{"compound": "Ge3Si7C2", "space_group": "P3m1", "system": "neutral C_Si (site 1 of 7), vs. pure elements, 48 atoms/cell", "method": "DFT (r2SCAN)", "formation enthalpy [eV]": 0.98}
{"compound": "CaTi2O4", "space_group": "Cmcm", "system": "Cl substituting for O (next to 2 Ca and 3 Ti), 1 in 24", "method": "DFT-PBEsol", "near-Fermi-level density of states (DOS, window half-width ≈ 0.4 eV) [states/eV per atom]": 0.425}
{"compound": "Cd5ZnS4Se2", "space_group": "P1", "system": "Cl_S (site 1 of 4), 1/8 substitution", "method": "PET-OMat-S (machine-learned potential)", "energy of substitution [eV]": 0.01}
{"compound": "Ta2Nb2Cr6CoNi", "space_group": "P2/m", "method": "SevenNet-l3i5 (machine-learned potential)", "mixing energy relative to TaNbCr3Co and TaNbCr3Ni in the P2/m structure [meV per atom]": 0.157}
{"compound": "Ag3PTe4 (100)", "space_group": "Pmn21", "system": "8.6 Å thick", "method": "hybrid DFT (HSE06)", "surface energy [J m⁻²]": 0.15}
{"compound": "Ti2RuSi2", "space_group": "P4/mbm", "method": "DFT-PBEsol", "atomic volume [Å^3/atom]": 14.3}
{"compound": "KTl", "space_group": "Cmce", "system": "neutral Va_K (next to 4 K and 6 Tl), 24 atoms per supercell", "method": "HISS", "theoretical gap between the highest occupied and lowest unoccupied levels [eV]": 0.000, "M_tot per cell [μ_B]": 1, "largest atomic spin magnetic moment [μ_B]": 0.063}
{"compound": "In8TeS3Se4", "space_group": "Pm", "system": "neutral Se vacancy (site 3 of 4), 32-atom cell", "method": "r²SCAN+D3(BJ)", "mean outward relaxation of the nearest neighbours around the defect [Å]": -0.122, "largest displacement magnitude among host-lattice atoms [Å]": 0.557}
{"compound": "Cs4Na4Tl4Bi3Sb", "space_group": "R3m", "method": "hybrid DFT (HSE06)", "remark": "doubtful: the result may have an error that comes from the set-up or the analysis", "electron effective mass m* [m0]": 0.32}
{"compound": "B3NPAs (010)", "space_group": "Cm", "system": "4.4 Å thick", "method": "DFT (r2SCAN)", "surface energy [J m⁻²]": 0.90}
{"compound": "Cs2PdTe2", "space_group": "Pbam", "system": "neutral Va_Te, 30 atoms per supercell", "method": "LAK", "theoretical largest gap near EF [eV]": 0.492, "theoretical gap between the highest occupied and lowest unoccupied levels [eV]": 0.492}
{"compound": "Rh7Ni2", "space_group": "P-31m", "system": "(10-10) surface, 7.9 Å film", "method": "r²SCAN+rVV10", "near-Fermi-level density of states (DOS, window half-width ≈ 0.2 eV) [states/eV per atom]": 1.379, "spin polarisation of the electronic states near the Fermi level [%]": 0.27, "largest atomic spin magnetic moment [μ_B]": 1.049}
{"compound": "Ga2SbS4 (100)", "space_group": "I4/m", "system": "10.8 Å thick", "method": "rMS-RPBEl", "near-Fermi-level density of states (DOS, window half-width ≈ 0.2 eV) [states/eV per atom]": 0.665}
{"compound": "Y2GaSi2", "space_group": "P4/mbm", "system": "Sn_Ga, 1/6 substitution", "method": "SevenNet-l3i5 (machine-learned potential)", "energy of substitution [eV]": 0.26}
{"compound": "RhIn2", "system": "(10-10) surface slab, roughly 13 angstroms thick", "method": "DFT-PBEsol", "work function Φ [eV]": 4.25}
{"compound": "Nb2PtAl3 (10-10)", "space_group": "P63/mmc", "system": "9.0 Å thick", "method": "BEEF-vdW", "work function Φ [eV]": 4.18}
{"compound": "Zr2TaSe6", "space_group": "C2/m", "system": "nanosheet, 1 ML", "method": "r²SCAN+D3(BJ)", "near-Fermi-level density of states (DOS, window half-width ≈ 0.2 eV) [states/eV per atom]": 0.335}
{"compound": "MgLa3O", "space_group": "Pm-3m", "system": "neutral Va_La, vs. pure elements, 40 atoms/cell", "method": "hybrid DFT (HSE06)", "remark": "doubtful: it includes the strain energy of another functional's geometry", "formation enthalpy [eV]": 1.63}
{"compound": "Ti2Si (100)", "space_group": "I4/mcm", "system": "9.1 Å thick", "method": "hybrid DFT (HSE06)", "theoretical band gap Eg [eV]": 0.00}
{"compound": "TaCoAl2", "space_group": "P4/mmm", "method": "PET-OMat-S (machine-learned potential)", "atomic volume [Å^3/atom]": 14.1}
{"compound": "CsRbAs3", "space_group": "Fmmm", "method": "DFT (r2SCAN)", "remark": "doubtful", "electron effective mass m* [m0]": 0.62}
{"compound": "AuCu6Sn5", "space_group": "Pm", "method": "hybrid DFT (HSE06)", "near-Fermi-level density of states (DOS, window half-width ≈ 0.4 eV) [states/eV per atom]": 0.303}
{"compound": "Zr6AlAs2", "system": "(10-10) surface slab, thickness ≈ 13 Å, indices referred to the ordered cell, Hf substituted for the outermost Zr", "method": "hybrid DFT (HSE06)", "near-Fermi-level density of states (DOS, window half-width ≈ 0.2 eV) [states/eV per atom]": 0.589}
{"compound": "LiNbO3-type zinc metagermanate", "space_group": "R3c", "system": "Mn_Zn, 1/8 substitution", "method": "SOGGA", "M_tot per cell [μ_B]": 5.001, "largest atomic spin magnetic moment [μ_B]": 4.401}